First-principles data

According to optB88-vdW//rev-vdW-DF2, SiH2CH3 adsorbed on Si-terminated Mo3Si(110) precovered with 17.7 Mo per nm² (1.35 nm² cell) (remark: the same calculation in rev-vdW-DF2 missed its lab check on clean surfaces; an adsorbed state may be short-lived) has an energy of formation from CH$_4$(g), SiH$_4$(g) and H$_2$(g) of -1.66 eV and an E$_{ads}$ − E$_{ads}$(clean surface), positive if weaker of -0.76 eV.

According to rev-vdW-DF2//r2SCAN+rVV10, the reaction O-SiH2I* + OH → O-SiHI* + H2O (hydrogen abstraction by a radical; following O-H* + SiH2I2 → O-SiH2I* + HI; the grafted Si is bonded to one O of the surface) on (101) face of α-cristobalite (SiO$_2$) bearing 4.9 single silanols (≡Si–OH) per square nanometre (A$_{cell}$ = 1.63 nm²) (remark: not checked against measurements) has an energy of reaction ΔE$_r$ (reactants and products both separated) of -1.51 eV, a reaction energy from separated reactants to separated products at the most favorable site found of -1.57 eV, an energy change on going from infinitely separated reactants to surface-bound products, before any desorb of -2.02 eV and a desorption energy E$_{des}$ of the gaseous product of 0.51 eV.

According to ωB97X-D3(BJ), gaseous Si(OMe)3(acac)⁺ (doublet, cation of: (acetylacetonato)trimethoxysilane) has a shortest Si–O bond length (central atom to ligand) of 1.617 Å, a longest Si–O distance from the central atom to a ligand of 1.950 Å, a smallest ∠(O–Si–O) of 83 degrees and a largest O–Si–O bond angle of 177 degrees.

According to ωB97M-V/C-PCM//B3LYP-D4, the aqueous cleavage of the Si-C bond of Si(OH)3-CH3 (a cluster model of a low-k organosilicate) by HF (4 further explicit waters, etchant at 1 mol/L, associative path) (remark: this method missed its lab check; the change with temperature is unreliable) has a log10 of the Eyring rate constant per bond (s⁻¹) at 80 °C and 1 M etchant of -14.2.

At the LDA on r2SCAN+rVV10 geometries level, a substrate-free Hf$_{0.5}$Zr$_{0.5}$O$_2$ film 8 cation layers thick, cut parallel to the (011) plane of the monoclinic P21/c crystal (interleaved Hf and Zr planes, top and bottom surfaces each with 1 NH$_3$ adsorbed per 38 Å² cell) (remark: not checked against measurements) shows an E$_{surf}$ (mean of both faces, relative to the crystal and free NH3 at 0 K) of 0.95 J m⁻², an E$_{form}$ from bulk monoclinic P21/c and free molecular NH$_3$ at 0 K of 277.7 meV per cation and a mean NH$_3$ uptake energy per molecule, relative to the adsorbate-free film (negative if downhill) of -1.901 eV.

At the rev-vdW-DF2 level, an ordered monolayer of the amine C10H6F17N (R-NH2 → RNH2*, R = 1H,1H,2H,2H-perfluorodecyl) on uncoated NiAl(110) substrate (2.89 molecules/nm², 1 per cell) shows a total number of gauche linkages in the tails of 0 per cell, an avg. no. of bonds to substrate of 1 per molecule and a bond length between the molecule's anchoring N atom and the substrate Al of 2.11 Å.

At the PBEsol on r2SCAN geometries level, vacancy-mediated Li diffusion in cubic TiC [Fm$\bar{3}$m] (substituting for Ti, as a complex with a vacant Ti site) (remark: the same calculation in r2SCAN missed its lab check; a lower path may be missing) shows an E$_a$ for diffusion at constant c$_v$ of 3.78 eV.

At the r2SCAN+rVV10 level, a Cl atom (bonded to 3 Cu of the surface) of the adsorbed product of the step AlCl3 → AlCl2* + Cl* on pristine Cu(111) (surface coverage 1.14 nm⁻²) (remark: the product may have lower forms) shows a shortest Cl–Cu_surf bond distance of 2.35 Å, a longest adsorbate–surface Cl–Cu bond of 2.36 Å and a height above the topmost non-hydrogen atom of the adsorbate-free surface of 1.9 Å.

According to r2SCAN-D4/SMD//B3LYP-D4, cleavage of the B–N bond between B(NH$_2$)$_2$ and NHB(NH$_2$)$_2$ by acid (H$_3$O⁺) hydrolysis (aq), cluster model of BN (plus 3 explicit H2O, etchant conc. 1 M, proceeding associatively) (remark: this method missed its lab check) has a free energy of the pre-reaction complex with respect to the isolated reactants at 25 °C of -12.8 kJ mol⁻¹, a Gibbs energy of activation Δ‡G for TS1 measured from the isolated reactants (formation of the B-O bond, 25 °C) of 18.1 kJ mol⁻¹, a G(first intermediate, adduct) − G(separated reactants) at 25 °C of 3.6 kJ mol⁻¹, a Gibbs energy ΔG of transition state 2 (transfer of hydrogen) relative to the infinitely separated reactants at 25 °C of 0.1 kJ mol⁻¹, a ΔG(IM2) relative to isolated reactants (adduct, T = 25 °C) of -32.4 kJ mol⁻¹ and a free energy of the H-transfer transition state TS3 relative to the isolated reactants at 25 °C of -35.8 kJ mol⁻¹.

At the r2SCAN+rVV10 level, α-MoO$_3$(010) (initially bare) at a coverage of 3.1 HCl/nm² (1.29 nm² slab cell) (remark: a rebuilt layer, which a real surface needn't reach; the slab may be too thin) shows a vacuum level shift relative to the unmodified surface, referenced to the electrostatic potential deep in the slab of -1.10 eV.

At the DFT-r2SCAN level, interstitial Pt ($\mathrm{Pt_{i}}$) in hexagonal Ti$_2$AlN [P6$_3$/mmc] shows a net Bader charge of platinum of -3.61 e, a local magnetic moment on Pt of 0 μ_B, a defect relaxation volume of 15.7 Å^3, a shortest Pt-Al interatomic distance of 2.27 Å and a shortest Pt-Ti interatomic distance of 2.81 Å.

At the LAK on r2SCAN geometries level, a Zn atom (bonded to 4 O and 1 H; to 4 O without the defect; 2.03 Å from the defect) at two interstitial H from a split H2 (charge 0; as one H on metal and a hydroxyl; the metals nearest to either H are Zn at 1.7 Å, Zn at 2.0 Å, In at 2.5 Å, In at 2.6 Å and In at 2.6 Å) in In-Ga-Zn oxide (amorphous, 5:1:3 metal atomic ratio) (remark: such values missed their lab check; a learned potential made the glass) shows an electric quadrupole interaction constant C_Q(⁶⁷Zn) of 14.7 MHz.